- Ag2ZnIn (100) (space group I4/mmm), 6.2-Å-thick slab: HSE06 hybrid DFT (remark: doubtful: it includes the strain energy of another functional's geometry) surface energy 0.8 J/m2
- Ti4CuBi2 (101) (space group I4/mcm), 10.9-Å-thick slab: DFT (PBEsol) surface energy 1.6 J/m2
- MnRhAs (11-20) (space group P6_3mc), 8.1-Å-thick slab: HSE06 hybrid DFT (remark: doubtful: it includes the strain energy of another functional's geometry) surface energy 1.1 J/m2
- MnPdS2 (10-10) (space group R-3m), 3.6-Å-thick slab: HSE06 hybrid DFT (remark: doubtful: it includes the strain energy of another functional's geometry) surface energy 0.7 J/m2
- MgSc2Se (space group R-3m), (11-20) surface, 7.2 Å film: r2SCAN+D3(BJ)-ATM surface energy 1.1 J/m2
- TiNiCu2 (space group P4/nmm), (101) surface, 8.8 Å film: DFT-LDA (remark: doubtful: it includes the strain energy of another functional's geometry) surface energy 2.5 J/m2
- AgAl3 (space group P4/nmm), (001) surface, 15.8 Å film: DFT-LDA (remark: doubtful: it includes the strain energy of another functional's geometry) surface energy 1.2 J/m2
- BaAuNiSn2 (100) (space group P4/nmm), 4.7-Å-thick slab: DFT-LDA (remark: doubtful: it includes the strain energy of another functional's geometry) surface energy 0.8 J/m2